Computed values

Crystal, System, Functional, Remark, Isotropic ²⁵Mg hyperfine coupling a [MHz], Axial ²⁵Mg hyperfine coupling b (A∥ = a + 2b) [MHz]
periclase (MgO), "platinum on the magnesium site, charge +1, spin 1/2, about D4h symmetry, nucleus: Mg with 6 O at 2.07 to 2.18 Å, 4.24 Å from the atom with the most spin, mean of 4 alike", r²SCAN on HSE06 geometries, the isotropic part lacks core polarization, -0.53, -0.10